Simulation summary

DFT-HSE06 gives Cs₂Rb₂Ag₃AuS₂Se₂ in No. 1 (remark: doubtful: two programs disagree under PBEsol) a hole conductivity effective mass (directional harmonic mean) of 1.726 m₀.
r²SCAN+D3(BJ) gives HgNO₃I in No. 62 (remark: doubtful) a hole conductivity effective mass (directional harmonic mean) of 4.090 m₀.
MS0 predicts that Fe4As4SbP3 in Cm (remark: doubtful) has a hole conductivity effective mass (directional harmonic mean) of 0.559 m₀.
MS1 predicts that Ba₄Ca₅Se₃Te₆ in No. 5 has a hole conductivity effective mass (directional harmonic mean) of 0.453 m₀.
DFT (LDA) gives an atomically thin sheet of CoCl₃ in No. 148 (2 monolayers) a hole conductivity effective mass (directional harmonic mean) of 2.708 m₀.
DFT-r2SCAN gives Na5AuBr4 in C2/m a hole conductivity effective mass (directional harmonic mean) of 1.442 m₀.
DFT-PBEsol gives CsKMg₂As₂ in No. 99 a hole conductivity effective mass (directional harmonic mean) of 0.589 m₀, a Voigt–Reuss–Hill shear modulus of 14.97 GPa, an E_VRH of 36.52 GPa, a C11 of 62.39 GPa, a C12 of 7.22 GPa and a C13 of 12.45 GPa.
EV93 gives CsLiCuAgBr₄ in No. 5 a hole conductivity effective mass (directional harmonic mean) of 1.575 m₀.
TASK gives Li₂Al₂SeTe₃ in No. 5 (remark: doubtful) a hole conductivity effective mass (directional harmonic mean) of 0.597 m₀.
DFT-r2SCAN gives Cs₂K₃NaI₆ in No. 8 a hole conductivity effective mass (directional harmonic mean) of 1.326 m₀ and an enthalpy of mixing ΔH_mix from the P3̄m1 end members CsK₂I₃ and CsNa₂I₃ of 5.634 meV/atom.
DFT-r2SCAN gives Mg₂AgGaSe₃S in No. 8 (remark: doubtful) a hole conductivity effective mass (directional harmonic mean) of 0.673 m₀.
r²SCAN-L predicts that Ba₂SrCaSe₂S₂ in No. 10 has a hole conductivity effective mass (directional harmonic mean) of 0.600 m₀.
DFT-r2SCAN predicts that CaMg2CdTe2Se2 in I4/mmm has a hole conductivity effective mass (directional harmonic mean) of 0.734 m₀, a Voigt–Reuss–Hill shear modulus of 32.04 GPa, an E_VRH of 80.36 GPa, a C11 of 101.6 GPa, a C12 of 30.29 GPa and a C13 of 31.19 GPa.
DFT-PBEsol predicts that InMnI3 in C2/m (remark: not the ground state) has a hole conductivity effective mass (directional harmonic mean) of 0.544 m₀, a Voigt–Reuss–Hill shear modulus of 5.11 GPa, an E_VRH of 13.23 GPa, a maximum local spin moment of 4.324 Bohr magnetons, a ν (Hill average) of 0.296 and an isotropic aggregate VP of 1.907 km/s.
DFT-r2SCAN predicts that SnGe₂Se₆ in No. 15 (remark: doubtful) has a hole conductivity effective mass (directional harmonic mean) of 0.889 m₀.
WC gives K₂SCl₆ in No. 225 a hole conductivity effective mass (directional harmonic mean) of 1.861 m₀.
DFT-HSE06 predicts that Rb₂ReI₆ in No. 225 (remark: not the ground state; doubtful) has a hole conductivity effective mass (directional harmonic mean) of 0.908 m₀.
DFT (LDA) gives BeZnS₂ in No. 8 a hole conductivity effective mass (directional harmonic mean) of 0.457 m₀.
DFT-HSE06 predicts that Cu2In2SeS3 in C2 has a hole conductivity effective mass (directional harmonic mean) of 0.413 m₀ and an enthalpy of mixing ΔH_mix from the I4̄2d end members CuInSe₂ and CuInS₂ of 3.328 meV/atom.
MS0 gives CsHg2GaSe4 in I222 a hole conductivity effective mass (directional harmonic mean) of 1.704 m₀.
DFT-r2SCAN gives Cu₂ZnSiS₃Se in No. 40 a hole conductivity effective mass (directional harmonic mean) of 0.511 m₀.
DFT-PBEsol predicts that RbNaCdTe2 in Cccm has a hole conductivity effective mass (directional harmonic mean) of 0.391 m₀, a Voigt–Reuss–Hill shear modulus of 6.52 GPa, an E_VRH of 17.17 GPa, a ν (Hill average) of 0.318, an isotropic aggregate VP of 2.313 km/s and a polycrystalline transverse sound velocity of 1.196 km/s.
DFT-PBEsol gives an atomically thin sheet of ZrSHCl in No. 160 (1L) a hole conductivity effective mass (directional harmonic mean) of 0.587 m₀.
DFT-r2SCAN gives Sr₂Ca₂SiGe in No. 74 a hole conductivity effective mass (directional harmonic mean) of 0.420 m₀, an enthalpy of mixing ΔH_mix from the P4/nmm end members SrCaGe and SrCaSi of 0.022 meV/atom, a ν (Hill average) of 0.242, an isotropic aggregate VP of 4.471 km/s, a polycrystalline transverse sound velocity of 2.609 km/s and a θD^el of 272.7 K.